Within r2SCAN+rVV10//rev-vdW-DF2, the reaction Ru(acac)2(CO)2* → Ru(acac)2(CO)* + CO* on Ru(0001) precovered with 5.0 CH3 per nm² (1.59 nm² cell, acac: acetylacetonate) (remark: the same calculation in rev-vdW-DF2 missed its lab check on clean surfaces' barriers) is found to have an activation barrier from the adsorbed reactant of 0.26 eV and an energy of the transition state less that on the clean surface, both relative to the gas of 1.68 eV.
The Mn_Ga-Sc_Ga complex in GaN (gallium mononitride) (charge 0, spin 2, about Cs symmetry, nucleus: Sc with 4 N at 2.05 to 2.09 Å, part of the defect, 3.17 Å from the atom with the most spin) was studied in r2SCAN on HSE06 geometries (remark: not checked against measurements), where its quadrupole coupling eQVzz/h of ⁴⁵Sc equals -5.98 MHz.
Interstitial Ga at the 90° Shockley partial in Si (space group Fd-3m) (Burgers vector 1/6⟨112⟩, line along ⟨110⟩, glide plane (111), core structure: glide set, with the double-period reconstruction, one defect per 15.4 Å of line) was studied in DFT-r2SCAN, where its distance from Ga to its nearest atom (in the bulk, charge +1) equals 2.48 Å and its Löwdin charge of Ga (in the bulk, charge +1) equals -0.04 e.
Within DFT-r2SCAN, an O atom (bonded to 2 In and 2 Zn; 2.75 Å from the defect) at an O vacancy holding one H (charge +1; as H on metal; the missing O was bonded to 2 In and 2 Zn; nearest metals In at 1.9 Å, Zn at 2.0 Å, Zn at 2.4 Å, In at 2.6 Å and Ga at 3.5 Å) in amorphous 5:1:3 indium-gallium-zinc oxide (remark: such values missed their lab check; a learned potential made the glass) is found to have a quadrupole coupling C_Q of ¹⁷O of 2.55 MHz and a field-gradient asymmetry η of 0.35.
H abstraction from CH3OH* forming CH2OH* and H* on Ir(111) functionalized with 3.1 acac per nm² (1.61 nm² cell, acac: acetylacetonate) was studied in optB88-vdW//rev-vdW-DF2 (remark: the same calculation in rev-vdW-DF2 missed its lab check on clean surfaces' barriers; the layer has a lower arrangement that the search missed; the search may have missed a lower arrangement of the layer; it binds differently on the clean surface; the clean surface's cell may differ in width), where its energy of the transition state less that on the clean surface, both relative to the gas equals 0.79 eV.
Within DFT-r2SCAN, the N_P-V_P complex in GaP (gallium monophosphide) (charge state +1) is found to have a Bader charge of Ga (one atom 1.5 Å from the defect's centre) of 0.94 e, a Bader charge of Ga (mean over 2 atoms 2.8 Å from the defect's centre) of 0.96 e, a Bader charge of Ga (one atom 2.9 Å from the defect's centre) of 0.51 e, a Bader charge of P (one atom 3.1 Å from the defect's centre) of -0.79 e, a Bader charge of P (mean over 2 atoms 3.2 Å from the defect's centre) of -0.79 e and a Bader charge of Ga (one atom 3.3 Å from the defect's centre) of 0.69 e.
Within r2SCAN with HSE06 band edges, Pb_B in Al7BN8 (space group Cm) (ordered compound, μi set to the pure elements) (remark: not converged with the cell's size; not checked against measurements) is found to have a formation energy with Fermi level in mid gap of 3.36 eV and a most stable charge with Fermi level in mid gap of 1 e.
Within HSE06 on r2SCAN geometries, a Zn atom (bonded to 4 O; 3.24 Å from the defect) at an O vacancy (charge +2; the missing O was bonded to 2 In and 1 Ga; nearest metals Ga at 1.8 Å, In at 2.4 Å, In at 2.6 Å, Zn at 3.2 Å and In at 3.5 Å) in amorphous In-Ga-Zn oxide (In:Ga:Zn = 5:1:6) (remark: such values missed their lab check; a learned potential made the glass) is found to have a quadrupole coupling C_Q of ⁶⁷Zn of 30.3 MHz.
Within PBEsol on r2SCAN geometries, Au interstitial in a-Ru70Ta30 (inserted into the largest voids, then relaxed, average over sites) (remark: the same calculation in r2SCAN missed its lab check; a learned potential made the glass; single hops understate the barrier to diffusion) is found to have a barrier of the easiest single hop of 2.05 eV.
A C atom (in C9H21O3Ti; bonded to 3 H and C; one of 6 alike) of the adsorbed product of the step Ti(OiPr)4 → Ti(OiPr)3* + OiPr* on bare anatase TiO2(101) (coverage 0.86 per nm²) was studied in r2SCAN ΔSCF on r2SCAN+rVV10 geometries (remark: its lab check passed, but had no case like this; the product may have lower forms), where its core-level C 1s binding energy (from the vacuum level of the adsorbate-free surface, calibrated to one measured line) equals 290.31 eV.
Within ωB97X-D3(BJ), gaseous NbF5(OMe2)⁺ (doublet, in loosely held pieces, cation of: (dimethyl ether)pentafluoroniobium) is found to have a Hirshfeld charge on the Nb atom of 1.19 e, a least positive Hirshfeld charge on one F atom of -0.29 e, a most positive Hirshfeld charge on one F atom of -0.19 e, a Hirshfeld spin population on the Nb atom of 0.00 and a Hirshfeld spin population on each F atom of 0.00.
Sc on Al's site at the threading mixed (a+c) dislocation in AlN (space group P63mc) (Burgers vector 1/3⟨11-23⟩, line along [0001], glide plane (1-100), lowest core structure found, one defect per 10.0 Å of line) was studied in DFT-r2SCAN (remark: this method missed its lab check in Si; may not be converged with the cell's size), where its binding energy to the dislocation (positive if they attract, charge 0) equals 1.49 eV.
The Al_Si-Sn_Si complex in alpha-quartz silicon(IV) oxide (overall spin moment 1 μB when the defect charge is 0, 0 μB when it is -1) was studied in DFT-r2SCAN (remark: the pair isn't bound at some charges; such energies were too low in their lab check), where its vertical emission energy if radiative (electron capture at charge 0) equals 4.81 eV and its vertical photoionization energy (hole release from charge 0) equals 1.80 eV.
Within RPBE, a single Cu adatom at an A step (with a square microfacet) of Au(111) (remark: the same calculation in r2SCAN+rVV10 missed its lab check on barriers) is found to have a hopping barrier on the upper terrace of 0.108 eV, a hopping barrier along the step's foot of 0.508 eV, a barrier for descending the step by a hop, from its upper edge of 0.318 eV, a Ehrlich-Schwoebel barrier by a hop (descent saddle less terrace saddle) of 0.133 eV, a barrier for descending the step by exchange, from its upper edge of 0.130 eV and a Ehrlich-Schwoebel barrier by exchange (descent saddle less terrace saddle) of -0.054 eV.
Within r2SCAN ΔSCF on r2SCAN+rVV10 geometries, a surface Zn atom (bonded to 3 O, and to C of the adsorbate; 0.3 Å above the adsorbate-free surface's top heavy atom) beside the adsorbed product of the step GaMe3 → GaMe2* + Me* on adsorbate-free wurtzite-type ZnO(10-10) (coverage 0.75 × 10¹⁴ cm⁻²) (remark: its lab check passed, but had no case like this; the product may have lower forms) is found to have a core-level Zn 2p3/2 binding-energy shift (relative to the substrate's own line) of -0.24 eV, an initial-state part of the Zn 2p3/2 shift (relative to the substrate's own line) of -0.03 eV and a final-state (screening) part of the Zn 2p3/2 shift (relative to the substrate's own line) of -0.21 eV.
Within RPBE//r2SCAN+rVV10, the reaction O-H* + O-Ta(NtBu)(NEt2)2* → (O)2Ta(NtBu)(NEt2)* + HNEt2 (later ligand exchange; following O-H* + Ta(NtBu)(NEt2)3 → O-Ta(NtBu)(NEt2)2* + HNEt2; the grafted Ta is bonded to one O and two OH of the surface) on hydroxylated α-Al2O3(0001) slab carrying 15.3 bridging OH groups per square nanometre (lateral cell size 1.37 nm²) (remark: not checked against measurements) is found to have a reaction energy (to the separated products) of 0.07 eV, a reaction energy (to the separated products, at the best site found) of -1.22 eV, a reaction energy (to the adsorbed products, before desorption) of 0.04 eV and a desorption energy of the gaseous product of 0.03 eV.
Within r2SCAN+rVV10 on rescaled rev-vdW-DF2 geometries, F diffusion into the Al/Co-terminated CoAl(110) surface (the most weakly bound atom of an adsorbed layer of 10.3 F atoms/nm² (7 per cell), with the others left on the surface, from its most stable site on the surface to that 2.15 to 4.3 Å deep) (remark: not checked against measurements; the slab may have a lower magnetic state; magnetic, but relaxed without spin; metastable, as a structure with another adatom moved lies lower; the saddle leads to a state with another adatom moved) is found to have an overall barrier (without zero-point energy) of 4.41 eV.
Within PBEsol at r2SCAN's lattice, C on O's site next to Sr on Hf's site in HfO2 (space group Pca21) (charge -1, at a 3-fold site of O, C1 symmetry, local vibrational mode: the 2nd highest of 2, an asymmetric Hf-C-Hf stretch) (remark: its lab check passed, but had no case like this; may lie within the host's longitudinal optical band) is found to have a harmonic wavenumber of 778 cm-1.
the gas-phase ligand exchange Cu(P(CH3)3)(acac) + SiH2Cl2 → Cu(P(CH3)3)Cl + SiH2ClOC(CH3)(CHC(CH3)(O)) (acac: acetylacetonate) was studied in transition-state theory with Eckart tunneling on ωB97M-V//ωB97X-D3(BJ) (remark: not checked against measurements; overstated, as the saddle lies below the reactants), where its log10 of the rate constant in cm³ molecule⁻¹ s⁻¹ (100 °C, high-pressure limit) equals -17.5, its log10 of the rate constant in cm³ molecule⁻¹ s⁻¹ (200 °C, high-pressure limit) equals -17.3, its log10 of the rate constant in cm³ molecule⁻¹ s⁻¹ (300 °C, high-pressure limit) equals -17.1 and its log10 of the rate constant in cm³ molecule⁻¹ s⁻¹ (400 °C, high-pressure limit) equals -17.0.
Within r2SCAN+rVV10, the etch step (*N)SiF3 + HF(g) + HF(g) → *NH + HF(g) + SiF4(g) (HF breaking the last Si-N back bond, with a second HF as the proton's relay; once the site has reacted with 2 HF) on amorphous Si3N4 with 4.3 NH2 and 4.3 NH per nm² (initial Si site coordination: 3 F at 1.58/1.58/1.58 Å + 1 N at 1.67 Å, A_cell = 1.16 nm²) (remark: this method missed its lab check on barriers; a higher saddle may lie on the way; its edge-sharing tetrahedra may be unusually reactive; one patch of a glass that a learned potential made; one site of one small amorphous model; the surface is metastable, as it has a lower form) is found to have an activation barrier (from the adsorbed state) of 1.35 eV, a transition-state energy (relative to the separated reactants) of -0.41 eV, a reverse barrier (from the adsorbed products) of 0.83 eV and an overall barrier (largest rise from any state to a later one, desorption included) of 1.60 eV.
A Zn atom (bonded to 4 O; to 5 O without the defect; 3.35 Å from the defect) at an O vacancy holding two H (charge 0; as two H on metals; the missing O was bonded to 2 Ga and 2 Zn; nearest metals Zn at 1.9 Å, Ga at 2.0 Å, Ga at 2.1 Å, Zn at 2.4 Å and Zn at 3.4 Å) in amorphous 1:3:2 indium-gallium-zinc oxide was studied in LAK on r2SCAN geometries (remark: such values missed their lab check; a learned potential made the glass; the sign means little, as η is near 1), where its quadrupole coupling C_Q of ⁶⁷Zn equals -7.2 MHz.
Within HSE06 on r2SCAN geometries, an O atom (bonded to 2 Ga; 3.30 Å from the defect) at an O vacancy holding one H (charge -1; as H on metal; the missing O was bonded to 2 In, 1 Ga and 1 Zn; nearest metals In at 1.7 Å, Zn at 2.2 Å, Ga at 2.3 Å, In at 3.1 Å and Ga at 3.4 Å) in amorphous In-Ga-Zn oxide (In:Ga:Zn = 2:3:1) (remark: such values missed their lab check; a learned potential made the glass; it may ionize in a larger cell; metals trap two of the electrons, and in HSE06 such forms are almost never as stable as charge +1) is found to have a quadrupole coupling C_Q of ¹⁷O of -5.56 MHz.
the gas-phase reaction Al(CH3)Cl2 + HCl → AlCl3 + CH4 was studied in PBE0-D3(BJ)//ωB97X-D3(BJ), where its reaction enthalpy at 298 K equals -136.5 kJ/mol.
interstitial Zn near the interface of amorphous HfO2 on amorphous InGaZn4O7 (0.5 Å into the amorphous HfO2 from interface 2, bonded to 5 O at charge +2, Fermi level at the VBM of amorphous InGaZn4O7, against hcp Zn) was studied in DFT-HSE06 (remark: one site in one model; a hybrid's energy for a metal is a doubtful reference; not checked against measurements), where its formation energy (charge +2) equals -5.95 eV.